Computed values

Al2SiTe (space group I-42d) / WC / formation energy -0.11 eV atom⁻¹
SnCoGe (tin cobalt germanide) (space group F-43m, #216) / rMS-RPBEl (remark: doubtful: it includes the strain energy of another functional's geometry) / formation energy -0.09 eV atom⁻¹
sodium hexachlorozirconate (Na₂ZrCl₆) (space group R-3, #148) / MS-PBEl (remark: doubtful: it includes the strain energy of another functional's geometry) / formation energy -1.85 eV atom⁻¹ [expt.: Na2ZrCl6 (P-3m1): formation enthalpy = -1835 kJ/mol (298 K)]
Pd₃Se (palladium selenide) (space group I-4, #82) / HSE06 hybrid DFT (remark: doubtful: it includes the strain energy of another functional's geometry) / formation energy -0.32 eV atom⁻¹
BaTi₄S₈ (barium titanium sulfide) (space group R-3m, #166) / DFT (PBEsol) / formation energy -1.60 eV atom⁻¹
intermetallic AuIn₈ (space group I4/mmm, #139) / r2SCAN meta-GGA / formation energy -0.01 eV atom⁻¹
ordered La₄As₂.₅P₀.₅ (space group I-4, #82) / r2SCAN meta-GGA / formation energy -1.54 eV atom⁻¹
Fe2Pt2Ni3 (space group I4/mmm) / DFT (PBEsol) / formation energy -0.04 eV atom⁻¹
Ga₅PNAs₂Sb (space group Cm, #8) / DFT (PBEsol) / formation energy -0.20 eV atom⁻¹
corundum-type titanium(III) oxide / OFR2 (remark: doubtful: it includes the strain energy of another functional's geometry) / formation energy -3.04 eV atom⁻¹ [expt.: formation enthalpy = -1520 kJ/mol (298 K)]
Zr₂Sb (zirconium antimonide) (space group I4/mmm, #139) / r2SCAN meta-GGA / formation energy -0.75 eV atom⁻¹
Ta2MoN3 (space group Pmc21) / r2SCAN meta-GGA / formation energy -0.94 eV atom⁻¹
InGaS₃ (indium gallium sulfide) (space group P6₁, #169) / HSE06 hybrid DFT (remark: doubtful: it includes the strain energy of another functional's geometry) / formation energy -0.75 eV atom⁻¹
Ga₂InBAs₄ (space group R3m, #160) / r2SCAN meta-GGA / formation energy -0.14 eV atom⁻¹
ScTi₂PtN (scandium titanium platinum nitride) (space group I4/mcm, #140) / optB88-vdW (remark: doubtful: it includes the strain energy of another functional's geometry) / formation energy -1.47 eV atom⁻¹
Ag6InAl (space group R-3) / optB86b-vdW (remark: doubtful: it includes the strain energy of another functional's geometry) / formation energy 0.00 eV atom⁻¹